Computed values

Within LDA+U, a neutral Ba vacancy in Ba2CrNbO6 (Fm-3m) (40-atom cell) (remark: not the ground state) is found to have a calculated maximum gap around the Fermi energy of 1.582 eV and a calculated HOMO-LUMO gap of 0.000 eV.